Computed values

Ti on W's site in amorphous WO3 (mean over sites) was studied in HSE06 (remark: this method missed its lab check; a learned potential made the glass; only 2 of 6 sites gave a value), where its vertical level position in the gap measured from E$_V$, charge change -2 to -1 equals 0.18 eV and its vertical trap depth below the conduction band edge for q = -2 → -1 equals 3.54 eV.
Interstitial Cu in amorphous ZnSnO3 (mean over sites) was studied in HSE06 (remark: this method missed its lab check; a learned potential made the glass; only 1 of 6 sites gave a value), where its vertical level position in the gap measured from E$_V$, charge change +2 to +1 equals 3.06 eV, its vertical trap depth below the conduction band edge for q = +2 → +1 equals -0.57 eV, its vertical level position in the gap measured from E$_V$, charge change 0 to +1 equals 1.41 eV, its vertical trap depth below the conduction band edge for q = 0 → +1 equals 1.03 eV, its vertical level position in the gap measured from E$_V$, charge change -1 to 0 equals 1.69 eV and its vertical trap depth below the conduction band edge for q = -1 → 0 equals 0.75 eV.
Within HSE06, palladium substituting for tantalum (PdTa) in melt-quenched amorphous O$_{0.7143}$Ta$_{0.2857}$ (site-averaged) (remark: this method missed its lab check; a learned potential made the glass; only 2 of 6 sites gave a value) is found to have a vertical level position in the gap measured from E$_V$, charge change -3 to -4 of 5.24 eV and a vertical trap depth below the conduction band edge for q = -3 → -4 of -0.36 eV.
Within HSE06, P on O's site in amorphous Zr2Al2O7 (mean over sites) (remark: this method missed its lab check; a learned potential made the glass; only 2 of 6 sites gave a value) is found to have a vertical level position in the gap measured from E$_V$, charge change +1 to 0 of 5.01 eV and a vertical trap depth below the conduction band edge for q = +1 → 0 of 0.34 eV.